Formula; Space group; Method; Result
rhombohedral lithium iron(III) phosphate; -; r2SCAN+U; "field gradient Vzz (Li) -0.173 ×10²¹ V/m²; field gradient's asymmetry (Li) 0.84; quadrupole coupling size (Li) 0.167 MHz; highest NQR line (Li) 0.093 MHz; field gradient Vzz (P) 1.89 ×10²¹ V/m²; field gradient's asymmetry (P) 0.91"
Ca4Ge5Si2; P2/m; DFT (r2SCAN); "field gradient Vzz (Si) -1.31 ×10²¹ V/m²; field gradient's asymmetry (Si) 0.85"
Mg4NiBi; C2/c; DFT (r2SCAN); "field gradient Vzz (Ni) -4.31 ×10²¹ V/m²; field gradient's asymmetry (Ni) 0.01; quadrupole coupling size (Ni) 16.9 MHz; highest NQR line (Ni) 8.44 MHz; field gradient Vzz (Bi) 15.0 ×10²¹ V/m²; field gradient's asymmetry (Bi) 0.94"
Y3Sc2Zn3; Immm; DFT (r2SCAN); "field gradient Vzz (Sc) 2.81 ×10²¹ V/m²; field gradient's asymmetry (Sc) 0.23; quadrupole coupling size (Sc) 14.9 MHz; highest NQR line (Sc) 3.18 MHz"
La5Ir3Ga2; I213; DFT (r2SCAN); "field gradient Vzz (Ga) 3.56 ×10²¹ V/m²; field gradient's asymmetry (Ga) 0.00; quadrupole coupling size (Ga) 14.7 MHz; highest NQR line (Ga) 7.36 MHz"
LaCo2In; Pmma; DFT (r2SCAN); "field gradient Vzz (La) 5.45 ×10²¹ V/m²; field gradient's asymmetry (La) 0.26; quadrupole coupling size (La) 27.1 MHz; highest NQR line (La) 5.78 MHz; field gradient Vzz (In) -4.02 ×10²¹ V/m²; field gradient's asymmetry (In) 0.16"
Y3Ni4In2; C2/m; DFT (r2SCAN); "field gradient Vzz (In) 16.6 ×10²¹ V/m²; field gradient's asymmetry (In) 0.06; quadrupole coupling size (In) 309 MHz; highest NQR line (In) 51.5 MHz"
ZrV2P; Cmcm; DFT (r2SCAN); "field gradient Vzz (Zr) -3.85 ×10²¹ V/m²; field gradient's asymmetry (Zr) 0.25; quadrupole coupling size (Zr) 16.4 MHz; highest NQR line (Zr) 4.86 MHz; field gradient Vzz (V) -2.65 ×10²¹ V/m²; field gradient's asymmetry (V) 0.81"
Mg5(BO3)3F; Pnma; DFT (r2SCAN); "field gradient Vzz (F) -3.32 ×10²¹ V/m²; field gradient's asymmetry (F) 0.90"
Ba2Ni9B6; R-3c; DFT (r2SCAN); "field gradient Vzz (Ba) 21.6 ×10²¹ V/m²; field gradient's asymmetry (Ba) 0.00; quadrupole coupling size (Ba) 123 MHz; highest NQR line (Ba) 61.6 MHz; field gradient Vzz (B) 0.24 ×10²¹ V/m²; field gradient's asymmetry (B) 0.86"
CrB2O4; C2/c; r2SCAN+U; "field gradient Vzz (Cr) 7.23 ×10²¹ V/m²; field gradient's asymmetry (Cr) 0.21; quadrupole coupling size (Cr) 26.2 MHz; highest NQR line (Cr) 13.2 MHz; field gradient Vzz (B) -0.63 ×10²¹ V/m²; field gradient's asymmetry (B) 0.80"
Cu3ZnCo4O12; Im-3; r2SCAN+U; "field gradient Vzz (Cu) -12.3 ×10²¹ V/m²; field gradient's asymmetry (Cu) 0.27; quadrupole coupling size (Cu) 65.4 MHz; highest NQR line (Cu) 33.1 MHz; field gradient Vzz (Zn) 0.20 ×10²¹ V/m²; field gradient's asymmetry (Zn) 0.01"
Yb4YO(BO3)3; Cm; DFT (r2SCAN); "field gradient Vzz (Y) -8.48 ×10²¹ V/m²; field gradient's asymmetry (Y) 0.23"
RbHg2AuCl8; P-1; r2SCAN+rVV10; "field gradient Vzz (Rb) -6.35 ×10²¹ V/m²; field gradient's asymmetry (Rb) 0.37; quadrupole coupling size (Rb) 20.5 MHz; highest NQR line (Rb) 10.5 MHz"
Cr2Ni3Rh3; Pmmm; DFT (r2SCAN); "field gradient Vzz (Cr) -1.07 ×10²¹ V/m²; field gradient's asymmetry (Cr) 0.73; quadrupole coupling size (Cr) 3.89 MHz; highest NQR line (Cr) 2.11 MHz"
Y2Mg3Zn2; C2/m; DFT (r2SCAN); "field gradient Vzz (Y) 2.15 ×10²¹ V/m²; field gradient's asymmetry (Y) 0.21; field gradient Vzz (Zn) 2.50 ×10²¹ V/m²; field gradient's asymmetry (Zn) 0.44; quadrupole coupling size (Zn) 7.38 MHz; highest NQR line (Zn) 2.14 MHz"
Tl2TiSb2Se6; C2/m; r2SCAN+rVV10; "field gradient Vzz (Sb) -0.94 ×10²¹ V/m²; field gradient's asymmetry (Sb) 0.67; quadrupole coupling size (Sb) 12.4 MHz; highest NQR line (Sb) 3.46 MHz"
Ag4OF2; I4/mmm; DFT (r2SCAN); "field gradient Vzz (O) 2.24 ×10²¹ V/m²; field gradient's asymmetry (O) 0.00; quadrupole coupling size (O) 1.38 MHz; highest NQR line (O) 0.415 MHz; field gradient Vzz (F) 7.75 ×10²¹ V/m²; field gradient's asymmetry (F) 0.00"
Ba3Ag4Al4; I-43m; DFT (r2SCAN); "field gradient Vzz (Ba) -14.9 ×10²¹ V/m²; field gradient's asymmetry (Ba) 0.00; quadrupole coupling size (Ba) 85.1 MHz; highest NQR line (Ba) 42.5 MHz; field gradient Vzz (Ag) -8.46 ×10²¹ V/m²; field gradient's asymmetry (Ag) 0.00"
Ba2GdCu5S6; C2/m; DFT (r2SCAN); "field gradient Vzz (Ba) -2.18 ×10²¹ V/m²; field gradient's asymmetry (Ba) 0.61; quadrupole coupling size (Ba) 12.5 MHz; highest NQR line (Ba) 6.60 MHz; field gradient Vzz (Gd) -2.80 ×10²¹ V/m²; field gradient's asymmetry (Gd) 0.46"
Sc4PdAgZn2; R-3m; DFT (r2SCAN); "field gradient Vzz (Zn) 0.16 ×10²¹ V/m²; field gradient's asymmetry (Zn) 0.00; quadrupole coupling size (Zn) 0.483 MHz; highest NQR line (Zn) 0.145 MHz"
KCuPuS3; Cmcm; DFT (r2SCAN); "field gradient Vzz (K) -0.55 ×10²¹ V/m²; field gradient's asymmetry (K) 0.16; quadrupole coupling size (K) 0.797 MHz; highest NQR line (K) 0.400 MHz; field gradient Vzz (Cu) -0.71 ×10²¹ V/m²; field gradient's asymmetry (Cu) 0.67"
TlCaI3; Cmcm; r2SCAN+rVV10; "field gradient Vzz (Tl) 5.20 ×10²¹ V/m²; field gradient's asymmetry (Tl) 0.00; field gradient Vzz (Ca) 0.30 ×10²¹ V/m²; field gradient's asymmetry (Ca) 0.17; quadrupole coupling size (Ca) 0.297 MHz; highest NQR line (Ca) 0.063 MHz"
VCr5Ir6; Immm; DFT (r2SCAN); "field gradient Vzz (V) -1.38 ×10²¹ V/m²; field gradient's asymmetry (V) 0.46; quadrupole coupling size (V) 1.73 MHz; highest NQR line (V) 0.362 MHz"
K2TiTeO6; R3; DFT (r2SCAN); "field gradient Vzz (Ti) 1.00 ×10²¹ V/m²; field gradient's asymmetry (Ti) 0.00; quadrupole coupling size (Ti) 5.94 MHz; highest NQR line (Ti) 1.27 MHz; field gradient Vzz (Te) -0.47 ×10²¹ V/m²; field gradient's asymmetry (Te) 0.00"
Mn5Co4Ru; P4/mmm; DFT (r2SCAN); "field gradient Vzz (Ru) -0.64 ×10²¹ V/m²; field gradient's asymmetry (Ru) 0.00; quadrupole coupling size (Ru) 7.11 MHz; highest NQR line (Ru) 2.13 MHz"
CrSnF4; C2/c; r2SCAN+U; "field gradient Vzz (Cr) -4.16 ×10²¹ V/m²; field gradient's asymmetry (Cr) 0.49; quadrupole coupling size (Cr) 15.1 MHz; highest NQR line (Cr) 7.84 MHz; field gradient Vzz (Sn) -2.36 ×10²¹ V/m²; field gradient's asymmetry (Sn) 0.81"
K3NpSb2Se6; C2/m; r2SCAN+rVV10; "field gradient Vzz (Sb) -2.21 ×10²¹ V/m²; field gradient's asymmetry (Sb) 0.00; quadrupole coupling size (Sb) 29.0 MHz; highest NQR line (Sb) 8.71 MHz"
LiHF2 (lithium bifluoride); R-3m; DFT (r2SCAN); "field gradient Vzz (Li) 0.00 ×10²¹ V/m²; field gradient Vzz (H) 0.87 ×10²¹ V/m²; field gradient's asymmetry (H) 0.00; quadrupole coupling size (H) 0.060 MHz; highest NQR line (H) 0.045 MHz; field gradient Vzz (F) 10.4 ×10²¹ V/m²"
TlZnSbSe3; P21/m; r2SCAN+rVV10; "field gradient Vzz (Tl) 5.52 ×10²¹ V/m²; field gradient's asymmetry (Tl) 0.59; field gradient Vzz (Zn) 0.71 ×10²¹ V/m²; field gradient's asymmetry (Zn) 0.05; quadrupole coupling size (Zn) 2.09 MHz; highest NQR line (Zn) 0.628 MHz"
Fr5AgBi2; R-3m; r2SCAN+rVV10; "field gradient Vzz (Ag) -18.8 ×10²¹ V/m²; field gradient's asymmetry (Ag) 0.00; field gradient Vzz (Bi) 18.6 ×10²¹ V/m²; field gradient's asymmetry (Bi) 0.00; quadrupole coupling size (Bi) 189 MHz; highest NQR line (Bi) 31.6 MHz"
Ca2GeBr6; P-31m; r2SCAN+rVV10; "field gradient Vzz (Ca) 0.71 ×10²¹ V/m²; field gradient's asymmetry (Ca) 0.00; quadrupole coupling size (Ca) 0.699 MHz; highest NQR line (Ca) 0.150 MHz; field gradient Vzz (Ge) 0.47 ×10²¹ V/m²; field gradient's asymmetry (Ge) 0.00"